{"formula": "(110) surface of molybdenum, initially bare, with 4.8 chlorine atoms added per square nanometer", "case": "recoil ejection of Mo from the surface, surface-normal outward recoil, Mo with 10 Mo-Mo / 2 Mo-Cl bonds to the surface, 1.82 Å below the topmost atom, lateral cell 0.84 nm², 0 K", "xc": "r2SCAN molecular dynamics", "remark": "this method missed its lab check on differences between elements' cohesive energies; it probably has to squeeze past another atom", "energy threshold for recoil-induced ejection (E_thr) [eV]": 9.73, "minimum recoil energy for ejection over the removal energy at frozen geometry": 1.41}
{"formula": "F-modified MgO(100) (O → 2 F, 0.7 per nm²), initially bare", "case": "recoil ejection of F from the surface, outward normal impulse on the fluorine atom, bound to the surface via 5 magnesium neighbors and recessed 1.86 Å from the highest atom, 1.41 nm² simulation cell at 0 K", "xc": "r2SCAN molecular dynamics", "remark": "not checked against measurements; a weaker kick sends it skimming sideways, and might free it in the end", "energy threshold for recoil-induced ejection (E_thr) [eV]": 14.6, "minimum recoil energy for ejection over the removal energy at frozen geometry": 1.94}
{"formula": "pristine Nb(100)", "case": "recoil ejection of Nb from the surface, Nb at the very top of the surface launched straight out along the normal, 9×Nb-Nb bonds, A = 0.87 nm², T = 0 K", "xc": "r2SCAN molecular dynamics", "remark": "this method missed its lab check on differences between elements' cohesive energies", "energy threshold for recoil-induced ejection (E_thr) [eV]": 7.42, "minimum recoil energy for ejection over the removal energy at frozen geometry": 1.07}